Simulation summary

compound & symmetry & case & functional & remark & result \\
\hline
gas-phase reaction Zn(SiMe3)Cl → ZnCl + SiMe3 & - & - & ωB97M-V//PBE0-D3(BJ) & - & bond dissociation enthalpy at 298 K 307.6 kJ/mol; reaction Gibbs free energy at 298 K and 1 bar 259 kJ/mol; reaction Gibbs free energy at 500 K and 1 bar 224 kJ/mol; reaction Gibbs free energy at 700 K and 1 bar 190 kJ/mol \\
clean α-Al2O3(0001) surface & - & surface O atom (bonded to Al, and to Mo of the adsorbate; 0.9 Å above the adsorbate-free surface's top heavy atom) beside intact adsorbed MoOCl4, 0.73 nm⁻² coverage & r²SCAN ΔSCF on r²SCAN+rVV10 geometries & its lab check passed, but had no case like this; partly dissociated, with a bond stretched by over 18%; a bond of the surface opens & initial-state contribution to the O 1s core-level shift relative to the substrate peak 2.96 eV \\
p-OSG (SiCOH) with 2 CH3 per 3 Si (cell composition Si27C18O45H54) & - & reaction Si-O + HCl → Si-Cl + H-O of one molecule with one Si-O bond, at one 1.63 Å bond picked for a low product, with the attacked Si bonded to 3 O and 1 C, and the leaving O to 2 Si at an angle of 151° to the bond, in the product & r²SCAN+rVV10 & the glass is a bond-switching model & net charge on the attacked Si by Bader partitioning 3.08 e; q_Bader(leaving O) -1.48 e; Bader charge on the Cl atom of the molecule -0.77 e; AIM charge on the hydrogen atom being transferred 0.65 e \\
dissociative ionization of gaseous Al(SH)2 by electron impact to give Al(SH) + SH⁺ + 2 e⁻ & - & - & ωB97M-V//ωB97X-D3(BJ) & not checked against measurements & reaction threshold energy from thermochemistry at 0 K 12.51 eV \\
amorphous InGaZnO4 of low density (5.53 g/cm³) & - & O atom (bonded to 1 In, 1 Ga and 1 Zn; 3.66 Å from the defect) at an O vacancy (charge 0; the missing O was bonded to 1 Ga and 2 Zn; nearest metals Ga at 1.4 Å, Zn at 1.8 Å, Ga at 2.9 Å, Zn at 3.1 Å and Ga at 3.8 Å) & HSE06 on r²SCAN geometries & such values missed their lab check; a learned potential made the glass & ¹⁷O quadrupole coupling C_Q (eQV_zz/h) 4.21 MHz \\
gaseous AlF3(C2H4) & - & - & PBE0-D3(BJ) & - & coordination bond length Al-F, central atom to ligand 1.647 angstrom; coordination bond length Al-C, central atom to ligand 2.457 angstrom; IAO charge on the central Al 1.68 e; central-atom Al charge from Bader charge analysis 2.55 e \\
amorphous WO3 surface bearing 4.1 OH groups per square nanometer, a model of the native oxide on W metal & - & reaction MoCl5 → MoCl4* + Cl* at a full inhibitor layer of bis(dimethylamino)dimethylsilane (bound by SiMe2(NMe2)2 + 2 H* → SiC4H13N* + C2H7N; 2.0 per nm²), A = 1.46 nm² per cell & optB88-vdW//r²SCAN+rVV10 & not checked against measurements; a product has no bond to the surface, and might desorb; one patch of a glass that a learned potential made; other bonds change too; the reference layer relaxed to a lower form & ΔE_r for forming the adsorbed products from the non-interacting reactants -1.19 eV \\
gas-phase dissociation SiEt(NMe2)⁺ → Si(NMe2)⁺ + C2H5 & - & - & ωB97M-V//ωB97X-D3(BJ) & not checked against measurements & ΔE of dissociation at 0 K 1.68 eV \\
niobium disilicide & No. 180 & Ti_Si center & r2SCAN meta-GGA & - & point-defect relaxation volume from a 243-site supercell calculation 5.9 Å^3; distance from the point-defect atom to the closest silicon atom 2.62 angstrom; displacement of the Ti defect atom from its site center 0.08 angstrom; Bader charge of the Ti defect atom 1.17 e \\
unsupported 8-cation-layer (110) slab cleaved from ferroelectric o-HfO2 (Pca21) & - & clean (1×2) slab, [001] polar axis & r²SCAN+rVV10 & not checked against measurements & effective coordination number in cation layer 1 from the surface, averaged over both faces 5.3; effective coordination number in cation layer 2 from the surface, averaged over both faces 6.7; effective coordination number in cation layer 3 from the surface, averaged over both faces 6.9; effective coordination number in cation layer 4 from the surface, averaged over both faces 6.8 \\
near-surface O out-diffusion in Pd(111) & - & 1.7 at./nm² of O, subsurface-to-surface migration between the most stable sites, starting depth up to 2.15 Å & RPBE on rescaled rev-vdW-DF2 geometries & - & zero-point-exclusive overall barrier height 0.30 eV \\
aqueous conversion of [In(C5H10NO2S)(H2O)4]²⁺ (capped trigonal prismatic, singlet, ligand bound by 1 amine N, 1 carboxyl O and 1 thioether S) to [In(C5H10NO2S)(H2O)3]²⁺ (octahedral, singlet, ligand bound by 1 amine N, 1 carboxyl O and 1 thioether S) & - & balanced by liquid water; ligand, in any protonation state: L-methioninate & ωB97M-V/SMD//B3LYP-D4 with 12 explicit outer waters and a learned potential's vibrations & not checked against measurements; unsure by about 10 kJ/mol & standard Gibbs energy change (ΔG°, 25 °C) 10.0 kJ/mol \\
bcc Mo(110) / 7.2 C atoms per nm² / hcp Ru(0001) junction & - & from bottom to top, interface supercell of 14:15 surface cells, strain no more than 1.4%, close-packed rows 11° off those of the crystal before & RPBE & the same calculation in r2SCAN missed its lab check; an idealized interface; the parted faces rebuild; a lower structure may exist & work of separation along the weakest cleavage plane 3.82 J/m2 \\
Al–O bond cleavage in AlF2(H2O)-OAl(OH)2(H2O) (a cluster model of Al2O3) by F⁻ in aqueous solution & - & plus 3 explicit H2O, etchant conc. 1 M, route beginning with attachment of the incoming group to the metal & ωB97M-V/C-PCM//B3LYP-D4 & this method missed its lab check; the change with temperature is unreliable; the metal has fewer neighbors than in many solids, so may react far more easily than its film; the metal may hold too few waters; ωB97M-V's barriers on metals are below measured ones; forms with a further bridge, which can be much lower, were left out & log10 of the per-bond transition state theory rate in s⁻¹ at 80 °C in 1 M etchant 7.0 \\
BCl3* on Mo(110) & - & - & detailed balance with unit sticking on rev-vdW-DF2 & this method missed its lab check on binding energies & log10 k_des (s⁻¹) at 200 °C -5.8; log10 k_des (s⁻¹) at 300 °C -1.9; log10 k_des (s⁻¹) at 400 °C 0.7 \\
beta-Ga2O3 & C2/m & N on O's site, threefold (two tetrahedral Ga neighbors) O site, charge -1, no free-carrier scattering, 1e20 defects/cm³ & PBEsol (partly with r²SCAN force constants) + T-matrix and Boltzmann transport & the same calculation in r2SCAN missed its lab check on dopants that give free carriers & average mass-only phonon-defect scattering rate at 1.5 THz 0.00033 ns⁻¹; average mass-only phonon-defect scattering rate at 2 THz 0.0012 ns⁻¹; average mass-only phonon-defect scattering rate at 3 THz 0.0074 ns⁻¹; average mass-only phonon-defect scattering rate at 4 THz 0.021 ns⁻¹; average mass-only phonon-defect scattering rate at 6 THz 1.5 ns⁻¹ \\